Si(CH3)2(OH)* fragmentation step giving Si(CH3)(OH)* + CH3* on an Mo(110) slab
functional: rev-vdW-DF2
remark: not checked against measurements
ΔE of reaction with adsorbates at infinite separation: -0.37 eV

cleavage of NH* to H* + N* on Rh(111) predosed to a coverage of 7.9 NH/nm², lateral cell area: 1.01 nm²
functional: rev-vdW-DF2
remark: not checked against measurements
ΔE of reaction with adsorbates at infinite separation: 0.28 eV

clean Ru(0001), reaction [C7H5O]* + Ru(tmm)(CO)3 → [C7H5O]Ru(tmm)(CO)2* + CO (Ru(tmm)(CO)3 = tricarbonyl(trimethylenemethane)ruthenium) at a full inhibitor layer of benzaldehyde (bound by benzaldehyde → C7H5O* + ½ H2; 2.5 per nm²), slab cell with a surface area of 1.57 nm²
functional: r²SCAN+rVV10
remark: not checked against measurements
reaction energy with the products still adsorbed, referenced to the separated reactants: 0.52 eV
reaction energy to the fully separated products, referenced to the separated reactants: 0.72 eV

the reaction Al(CH3CH(CH2)CH3)3Cl* → Al(CH3CH(CH2)CH3)3* + Cl* on Al/Sc-terminated Al3Sc(111)
functional: r²SCAN+rVV10//rev-vdW-DF2
remark: this method puts whole depositions too far uphill
ΔE of reaction with adsorbates at infinite separation: -0.45 eV

clean W(110), reaction phenol → OPh* + H* (by O-H scission), slab cell with a surface area of 1.13 nm²
functional: optB88-vdW//r²SCAN+rVV10
remark: not checked against measurements
reaction energy with the products still adsorbed, referenced to the separated reactants: -3.52 eV

InF3(01-12) slab, ligand transfer F* + AlCl(CH3)2 → Cl* + AlF(CH3)2, which hands Cl to a top In atom (originally bonded to 6 F), A = 1.17 nm² per surface cell
functional: ωB97M-V//r²SCAN+rVV10
remark: not checked against measurements; other bonds change too
energy of the separated products relative to the separated reactants: -0.25 eV
energy of reaction from the isolated reactants to the adsorbed products, without desorption: -2.91 eV
desorption energy of the volatile product: 2.66 eV

Co(CH2CHCH)_ads → Co_ads + CH2CHCH_ads step on the Si-terminated CoSi2(111) surface
functional: rev-vdW-DF2
remark: this method puts whole depositions too far uphill
ΔE of reaction with adsorbates at infinite separation: 0.04 eV

breakdown of Ni(PF3)2 already adsorbed on Al/Ni-terminated NiAl(110) into Ni(PF3)* and PF3*
functional: rev-vdW-DF2
remark: this method puts whole depositions too far uphill
ΔE of reaction with adsorbates at infinite separation: 0.34 eV

amorphous Al2O3 with 7.2 OH per nm², reaction O-H* + SiMe(NMe2)3 → O-SiMe(NMe2)2* + HNMe2 (SiMe(NMe2)3 = tris(dimethylamino)(methyl)silane), 1.11 nm² cell
functional: r²SCAN+rVV10
remark: not checked against measurements; one patch of a glass that a learned potential made; the slab has a lower form
reaction energy to the fully separated products, referenced to the separated reactants: -1.19 eV

SiH3OCH3(a) → CH3O(a) + SiH3(a) at the Si-terminated TaSi2(10-12) surface
functional: RPBE//rev-vdW-DF2
remark: not checked against measurements
ΔE of reaction with adsorbates at infinite separation: -0.37 eV

a-Si3N4 with 4.3 NH2/nm² and 4.3 NH/nm², reaction GeH4 → GeH3* + H* (with the H going to the surface's N, opening one of the surface's Si-N bonds), slab cell with a surface area of 1.16 nm²
functional: optB88-vdW//r²SCAN+rVV10
remark: not checked against measurements; its edge-sharing tetrahedra may be unusually reactive; one patch of a glass that a learned potential made; the slab has a lower form
reaction energy with the products still adsorbed, referenced to the separated reactants: -0.09 eV

reaction Rh(Me-amd)* → Rh(CH3NC(CH2)NCH3)* + H* on Si-terminated MnP-type RhSi(011) (axes b < a < c), Me-amd: N,N'-dimethylacetamidinate
functional: RPBE//rev-vdW-DF2
remark: this method puts whole depositions too far uphill
ΔE of reaction with adsorbates at infinite separation: 0.47 eV

reaction HI* → H* + I* on Ni/Si-terminated NiSi(010) (axes b < a < c)
functional: rev-vdW-DF2
remark: not checked against measurements
ΔE of reaction with adsorbates at infinite separation: -1.60 eV

TaNBr3* decomposition to TaBr3* + N* on the N termination of ε-TaN(10-11)
functional: optB88-vdW//rev-vdW-DF2
remark: this method puts whole depositions too far uphill
ΔE of reaction with adsorbates at infinite separation: 0.91 eV

Si(100)-(2×1):F with one F on each dimer atom, etch step (*Ge)SiF3 → *GeF + SiF2(g) (SiF2 leaving; once the site has reacted with 2 F2; Ge in place of two of the site's Si neighbours), A = 1.18 nm² per surface cell
functional: rev-vdW-DF2//r²SCAN+rVV10
remark: r2SCAN+rVV10 missed its lab check on desorption; other bonds change too
reaction energy including product desorption: 2.89 eV

reaction SiCH3* → CH3* + Si* on Si-terminated IrSi(011) (axes b < a < c)
functional: RPBE//rev-vdW-DF2
remark: not checked against measurements
ΔE of reaction with adsorbates at infinite separation: -0.01 eV

loss of one H atom from adsorbed Co(CH2CHCH2) to the Co/Si-terminated CoSi(100) surface, leaving Co(CH2CHCH)* and H*
functional: RPBE//rev-vdW-DF2
remark: this method puts whole depositions too far uphill
ΔE of reaction with adsorbates at infinite separation: 0.56 eV

the reaction Ti(NH3)Br* → Ti(HBr)(NH2)* on N/Ti-terminated TiN(100)
functional: RPBE//rev-vdW-DF2
remark: this method puts whole depositions too far uphill
ΔE of reaction with adsorbates at infinite separation: 1.55 eV

clean Cu(111), reaction RuO4 → RuO3* + O* at a full inhibitor layer of pyrrole (bound by pyrrole → C4H4N* + ½ H2; 4.0 per nm²), less one molecule per cell,, slab cell with a surface area of 1.48 nm²
functional: rev-vdW-DF2//r²SCAN+rVV10
remark: not checked against measurements; a structure isn't fully relaxed
reaction energy with the products still adsorbed, referenced to the separated reactants: -1.93 eV

fluorinated monoclinic HfO2(-111), with 18.3 F per nm², ligand transfer F* + GaCl3 → Cl* + GaFCl2, which hands Cl to a top Hf atom (originally bonded to 5 F and 3 O), 1.31 nm² cell
functional: ωB97M-V//r²SCAN+rVV10
remark: not checked against measurements; other bonds change too; the starting site has a lower form; the surface is metastable, as it has a lower form
energy of the separated products relative to the separated reactants: 0.75 eV
energy of reaction from the isolated reactants to the adsorbed products, without desorption: -0.58 eV
desorption energy of the volatile product: 1.33 eV

amorphous SiO2 with 4.1 OH per nm², reaction [C5H12O2Si]H* + RuO4 → [C5H12O2Si]ORuO2(OH)* at a full inhibitor layer of trimethoxy(propyl)silane (bound by Si(nPr)(OMe)3 + H* → SiC5H13O2* + CH4O; 2.8 per nm²), 1.45 nm² cell
functional: optB88-vdW//r²SCAN+rVV10
remark: not checked against measurements; one patch of a glass that a learned potential made; the slab has a lower form
reaction energy with the products still adsorbed, referenced to the separated reactants: -0.97 eV

the reaction CH3C(CH)NC* + O* → CH3C(C)NC* + OH* on Ni(111)
functional: RPBE//rev-vdW-DF2
remark: not checked against measurements
ΔE of reaction with adsorbates at infinite separation: -0.04 eV

SiH2Cl* ⟶ SiH2* + Cl* dissociation on the mixed Ru/Si-terminated (110) facet of RuSi (CsCl type)
functional: r²SCAN+rVV10//rev-vdW-DF2
remark: not checked against measurements
ΔE of reaction with adsorbates at infinite separation: 0.76 eV

amorphous silicon nitride with 20 at.% incorporated H (SiN:H, simulated as Si44N62H26), reaction Si-H + NH3 → Si-NH2 + H2 of one molecule with one Si-H bond, for a single 1.48 Å bond judged typical, the attacked silicon binding hydrogen at 1.48 Å and three nitrogen atoms at 1.71, 1.75 and 1.75 Å, the leaving hydrogen binding 1 Si
functional: r²SCAN+rVV10
remark: this method missed its lab check on reaction energies; the glass is a bond-switching model
energy of reaction (referenced to the free gas and pristine glass, with the byproduct desorbed to the gas phase, negative when favorable): -0.43 eV

the reaction MoCl4* + SiCl3* → MoCl3* + SiCl4* on Si-terminated tetragonal MoSi2(112)
functional: rev-vdW-DF2
remark: this method puts whole depositions too far uphill
ΔE of reaction with adsorbates at infinite separation: -0.67 eV

Cu2O(100) with 5.6 bridging OH per nm² (a model of copper's native oxide), reaction O-H* + Hf(NO3)4 → O-Hf(NO3)3* + HNO3, 1.43 nm² cell
functional: rev-vdW-DF2//r²SCAN+rVV10
remark: not checked against measurements
reaction energy with the products still adsorbed, referenced to the separated reactants: -0.97 eV
reaction energy to the fully separated products, referenced to the separated reactants: -0.58 eV
E_des of the gaseous product: 0.39 eV

surface reaction CHNH* → CNH* + H* on the Al-terminated γ-TiAl(110) surface
functional: optB88-vdW//rev-vdW-DF2
remark: not checked against measurements
ΔE of reaction with adsorbates at infinite separation: -0.34 eV

cleavage of fluorine from surface-bound SiFI3, with SiI3 and F both staying adsorbed, on tetragonal WSi2(112) terminated by silicon
functional: RPBE//rev-vdW-DF2
remark: not checked against measurements
ΔE of reaction with adsorbates at infinite separation: -1.51 eV

a-TiO2 slab with 4.1 surface OH per nm², reaction O-H* + Hf(NMe2)4 → O-Hf(NMe2)3* + HNMe2 (Hf(NMe2)4 = tetrakis(dimethylamido)hafnium) at a full inhibitor layer of bis(dimethylamino)dimethylsilane (bound by SiMe2(NMe2)2 + H* → SiC4H12N* + C2H7N; 2.0 per nm²), less one molecule per cell,, slab cell with a surface area of 1.46 nm²
functional: r²SCAN+rVV10
remark: not checked against measurements; one patch of a glass that a learned potential made
reaction energy with the products still adsorbed, referenced to the separated reactants: -2.02 eV
reaction energy to the fully separated products, referenced to the separated reactants: -1.41 eV

bare AlN(10-10), etch step COF2(g) → COF (on 1 Al and 1 N) + F (on 1 Al) (COF2 breaking its C-F bond), 0.93 nm² cell
functional: r²SCAN+rVV10
remark: not checked against measurements
energy change on forming the product from the separated reactants: -5.23 eV

porous organosilicate glass (SiCOH) with two methyl groups to three Si (modelled as Si27C18O45H54), reaction Si-CH3 + H2O → Si-OH + CH4 of one molecule with one Si-CH3 bond, at one 1.84 Å bond picked as typical, with the attacked Si bonded to 3 O and 1 C, and the leaving C to 3 H and 1 Si at angles of 111°, 111° and 111° to the bond
functional: r²SCAN on r²SCAN+rVV10 geometries
remark: the same calculation in r2SCAN+rVV10 missed its lab check on reaction energies; the glass is a bond-switching model
energy of reaction (referenced to the free gas and pristine glass, with the byproduct desorbed to the gas phase, negative when favorable): -1.20 eV

a-Ta2O5 slab with 4.7 surface OH per nm², reaction O-H* + Ru(EtCp)2 → O-Ru(EtCp)* + EtCpH (Ru(EtCp)2 = bis(ethylcyclopentadienyl)ruthenium) at a full inhibitor layer of butylphosphonic acid (bound by BuPO3H2 + OH* → PC4H10O3* + H2O; 4.7 per nm²), less one molecule per cell,, slab cell with a surface area of 1.27 nm²
functional: r²SCAN+rVV10
remark: not checked against measurements; one patch of a glass that a learned potential made; the reference layer relaxed to a lower form; the slab has a lower form
reaction energy with the products still adsorbed, referenced to the separated reactants: 1.57 eV